Calculated properties

compound, symmetry, case, functional, remark, result
NiSi2 (nickel disilicide), No. 225, Pd_i diffusion, r2SCAN, -, q_Bader(Pd) at the transition state -0.89 e; magnetic moment of Pd at the transition state 0 Bohr magnetons; relaxation volume ΔV_rel at the transition state 18.5 Å³; d_min(Pd-Si) at the TS 2.30 Å; d_min(Pd-Ni) at the TS 2.46 Å
Ni3Si (trinickel silicide), No. 221, "vacancy-mediated palladium diffusion, on Ni's site, paired with a vacancy of Ni", r2SCAN, -, q_Bader(Pd) at the transition state -0.54 e; magnetic moment of Pd at the transition state 0.03 Bohr magnetons; relaxation volume ΔV_rel at the transition state 4.3 Å³; d_min(Pd-Ni) at the TS 2.49 Å; d_min(Pd-Si) at the TS 2.51 Å
interstitial Pd solute atom in hydrogenated amorphous silicon carbonitride SiCN:H (39% H), -, "charge 0, mean over cells", r2SCAN, the glass is a bond-switching model, QTAIM charge of Pd at the transition state of migration -0.06 e; total magnetic moment at the transition state of migration 0.0 Bohr magnetons; minimum Pd–neighbour separation at the saddle point of the migration path 1.77 Å; E_strain of the glass (transition state of migration) 0.71 eV
interstitial Pd in amorphous Ni50Ta50, -, "relaxed from the largest voids, mean over sites", r2SCAN, a learned potential made the glass, "net atomic charge of Pd from Bader analysis, saddle point of the easiest hop -1.03 e; Pd Bader volume in the transition state for the lowest-barrier migration hop 17.3 Å³; magnetic moment of Pd at the saddle point of the lowest-barrier hop 0 Bohr magnetons; first-neighbor distance of Pd at the saddle of the hop with the lowest activation energy 2.41 Å"
interstitial Pd in amorphous Ru70Ta30, -, "relaxed from the largest voids, mean over sites", r2SCAN, a learned potential made the glass, "net atomic charge of Pd from Bader analysis, saddle point of the easiest hop -0.66 e; Pd Bader volume in the transition state for the lowest-barrier migration hop 16.4 Å³; magnetic moment of Pd at the saddle point of the lowest-barrier hop 0 Bohr magnetons; first-neighbor distance of Pd at the saddle of the hop with the lowest activation energy 2.55 Å"
WC (tungsten monocarbide), No. 187, "vacancy-mediated palladium diffusion, on W's site, paired with a vacancy of W", r2SCAN, -, Bader charge of Pd in the lowest-energy configuration 0.23 e; local magnetic moment on Pd in the most stable configuration 0 Bohr magnetons; ground-state relaxation volume -1.1 Å³; shortest Pd-C distance in the lowest-energy state 2.18 Å
W2C, P-31m, "Pd migration by the vacancy mechanism, on W's site, paired with a vacancy of W", r2SCAN, -, q_Bader(Pd) at the transition state -0.28 e; magnetic moment of Pd at the transition state 0 Bohr magnetons; relaxation volume ΔV_rel at the transition state -2.8 Å³; d_min(Pd-C) at the TS 2.21 Å; d_min(Pd-W) at the TS 2.71 Å